DFT results

Calculations on Ni2O(O2) (R-3m, rhombohedral) with r2SCAN+U yield a density of 5.88 g/cm³. Measurements on Ni2O(O2) (phase not stated) find a density of 4.83 g/cm³.
With DFT-HSE06, we obtain for Hg2Ga4GeSiP8 (Pm, monoclinic) a net moment of 0.00 μB per atom.
With r2SCAN+U, we obtain for Sm2V2O7 (Fd-3m, cubic) (remark: 4f levels left out) a computed least direct gap of 0.49 eV.
Calculations on the (20-1) face of Ca5Sm2Rh (C2/m, monoclinic) with DFT-r2SCAN yield a surface energy of 0.57 J/m².
With Boltzmann equation in r2SCAN+U, we obtain for AgPb2Mg2V3O12 (I41/acd, tetragonal) (temperature: 300) a mean width of the phonons, as a share of their frequency, in r2SCAN+U at 300 K of 5.1 % and a share of the lattice thermal conductivity that is tunnelling between modes in r2SCAN+U at 300 K of 59 %.
With DFT-HSE06, we obtain for CsMgF3 (P63/mmc, hexagonal) a volume of 15.5 Å³ per atom.
Calculations on CaDyTiNbO4N2 (P21, monoclinic) with MS2 (remark: 4f levels left out) yield a computed band gap of 1.95 eV.
Calculations on LuCuZnAs2 (Pnma, orthorhombic) with DFT-r2SCAN yield a density of 8.10 g/cm³, an energy above competing phases of 189 meV/atom and a cohesive energy of 3.67 eV/atom.